DFT results

We ran hybrid DFT (HSE06) on the Pb<sub>3</sub>Se<sub>4</sub>Sn (110) surface (P4/mmm, tetragonal) (slab thickness = 15.1 Å) and found that its electron affinity is 3.61 eV. When the (100) surface of SrSnS2 (Pmn21) (10.4 Å film) is calculated with HISS, the electron affinity is 3.11 eV.